First-principles data

We ran DD-PBE0 on HSE06 geometries on vanadium (V, which isn't a vacancy) on Al's site in alpha-Al2O3 [R-3c] (charge -1, spin 3/2, about C3 symmetry, nucleus: Al with 6 O at 1.86 to 1.99 Å, 3.51 Å from the atom with the most spin, mean of 3 alike) and found that its quadrupole coupling eQVzz/h of ²⁷Al is -5.31 MHz and its net spin on the atom (in its Voronoi cell) is 0.003 electrons. When strontium at the aluminum position in AlN (charge +2, spin 3/2, about Cs symmetry, nucleus: Al with 4 N at 1.84 to 1.91 Å, 1.91 Å from the atom with the most spin, mean of 4 alike) is calculated with hybrid DFT (HSE06) (remark: the ground state is unsure; the sign means little, as η is near 1), the quadrupole coupling eQVzz/h of ²⁷Al is -6.62 MHz and the field-gradient asymmetry η is 0.99.